First-principles data

crystal	space group	system	theory	result
In3B2SbAs4	Imm2	-2.4% [100] uniaxial strain	r²SCAN	longest In–X distance (X = first-shell neighbor) 2.793 Å; mean transverse normal strain 0.725 %
InCdPt10	Cmmm	-	r²SCAN	longest In–X distance (X = first-shell neighbor) 2.845 Å
In2NiLu	Cmcm	-	r²SCAN	longest In–X distance (X = first-shell neighbor) 3.365 Å
CrInO2	C2/m	-0.75% isotropic strain within the (010) plane	r²SCAN	longest In–X distance (X = first-shell neighbor) 2.235 Å; (010) out-of-plane strain 0.416 %
wolframite-type NbInO4	-	-0.8% [100] uniaxial strain	r²SCAN	longest In–X distance (X = first-shell neighbor) 2.243 Å; mean transverse normal strain 0.322 %
InZnGeAs3	Cm	-1.5% isotropic strain within the (001) plane	r²SCAN	longest In–X distance (X = first-shell neighbor) 2.656 Å; (001) out-of-plane strain 1.184 %